Y2O2BrI [P4mm], sheet, 1 layer by r2SCAN+D3(BJ)-ATM => ionization energy 6.50 eV
Ra2TeF2 (100) surface [I4/mmm, tetragonal], thickness t = 8.9 Å by r2SCAN+D3(BJ)-ATM => ionization energy 2.25 eV
In2GaP2Sb (010) surface [Imm2, orthorhombic], thickness t = 12.5 Å by vdW-DF-C09 => ionization energy 4.52 eV
BaGeAs2 [I-42d], (110) surface, 13.2 Å film by DFT (r2SCAN) => ionization energy 3.97 eV
MgSnCoF6 [P312], (11-20) surface, 10.6 Å film by HISS => ionization energy 7.64 eV
Ag2HgGeS2Se2 (110) surface [Fmm2, orthorhombic], thickness t = 14.4 Å by DFT-PBEsol => ionization energy 5.87 eV
YAP (YAlO3), (001) facet, thickness t = 7.7 Å by BEEF-vdW => ionization energy 6.53 eV
InAl2Sb3 [C2], (100) surface, 20.0 Å film by MS-PBEl => ionization energy 4.77 eV
Sr2Sn3O8 (110) surface [C2/m, monoclinic], thickness t = 11.1 Å by r2SCAN+D3(BJ)-ATM => ionization energy 5.70 eV
RbHS (100) surface [Cmcm, orthorhombic], thickness t = 7.3 Å by MS1 => ionization energy 4.36 eV
RbLi2YCl6 [R-3], (11-20) surface, 9.7 Å film by HISS => ionization energy 8.72 eV
SnPt3S2Se6, 2D sheet by hybrid DFT (HSE06) (remark: doubtful) => ionization energy 6.15 eV
Na4InBr5 (100) surface [I4/m, tetragonal], thickness t = 14.4 Å by DFT (r2SCAN) => ionization energy 4.21 eV
Cs2RuO2Cl4 [I4/mmm], (100) surface, 7.2 Å film by DFT-PBEsol => ionization energy 6.27 eV
CuTa2O6 [P-1], (001) surface, 17.8 Å film by DFT-PBEsol (remark: not the ground state) => ionization energy 4.81 eV
MgCdZnS3 (010) surface [Imm2, orthorhombic], thickness t = 7.9 Å by TASK => ionization energy 6.36 eV